Simulation summary

Compound  Symmetry  Case  Functional  Remark  Lattice thermal conductivity at 300 K (free paths limited by boundaries to 20 nm) [W/(m K)]  Lattice thermal conductivity at 300 K (free paths limited by boundaries to 100 nm) [W/(m K)]  Lattice thermal conductivity at 300 K (free paths limited by boundaries to 1000 nm) [W/(m K)]
sapphire (aluminium oxide)  -  interstitial H atom, charge -1, no free-carrier scattering, 1e20 defects/cm³, averaged over directions  r²SCAN + T-matrix and Boltzmann transport  this method missed its lab check on dopants that give free carriers; the defect's scattering is probably a little low  11.6  18.9  28.2
monoclinic HfO2  P21/c  vacancy on O's site, threefold O site, neutral, 1e20 defects/cm³, averaged over directions  HSE06 (partly with r²SCAN force constants) + T-matrix and Boltzmann transport  the same calculation in r2SCAN missed its lab check; the host's anharmonic force constants fit less well than usual; a lower structure may have been missed; this charge state may not be the stable one  4.97  7.48  10.3